First-principles data

crystal  system  functional  shortest intracluster Ag–Ag distance [Å]  shortest interatomic distance to N in the surface [Å]  net Bader charge of the cluster [e]  total Hirshfeld spin moment of the cluster [Bohr magnetons]  E_adh (vs. isolated cluster at its as-adsorbed geometry, positive if bound) [eV]
adsorbed silver cluster of 6 atoms on clean ZrN(100)  lowest in energy among the flat-lying isomers  r2SCAN+rVV10  2.72  2.89  -1.64  0.0  6.82